Simulation summary

At the AM05 level, O4 Ta1 V1 (space group F222, No. 22) (remark: not the ground state) shows a density of states within about 0.4 eV of the Fermi level of 0.635 states/eV per atom and a largest spin moment on one atom of 1.550 μB.
According to TASK, Co1 Ni3 Pd2 (space group P3m1, No. 156) (cell parameters taken from CoNi3Cu2) has a net magnetic moment of 0.74 μB per atom.
At the r²SCAN+D3(BJ) level, Be1 Se1 (space group P4/nmm, No. 129) (uniaxially strained by +1% along [100]) shows an energy relative to the unstrained cell of 0.724 meV/atom and a uniaxial stress, positive in tension of 1.248 GPa.
At the DD-RSH-CAM level, Sr3PbS4 (space group P4/mmm) shows a calculated band gap of 2.27 eV.